* zinc monoxide (ZnO), substitutional Ag impurity at the Zn site, charge 0, spin 1/2, about C3v symmetry, nucleus: Zn with 4 O at 1.94 to 1.98 Å, 3.3 Å from the atom with the most spin, mean of 6 alike: DD-PBE0 on HSE06 geometries (remark: the isotropic part lacks core polarization) a_iso(⁶⁷Zn) -1.54 MHz, ⁶⁷Zn anisotropic hyperfine constant b (A∥ = a + 2b) -0.10 MHz
* monoclinic indium gallium zinc oxide (InGaZnO4) [P2/m, No. 10], vacancy–Si defect pair (Va_Ga–Si_Ga), Ga and Zn ordered in rows, charge -1, spin 1/2, about C1 symmetry, nucleus: Zn with 4 O at 1.91 to 2.01 Å, 2.27 Å from the atom with the most spin: DD-PBE0 on HSE06 geometries (remark: this charge is never the stable one; the isotropic part lacks core polarization) a_iso(⁶⁷Zn) -29.2 MHz, ⁶⁷Zn anisotropic hyperfine constant b (A∥ = a + 2b) 3.50 MHz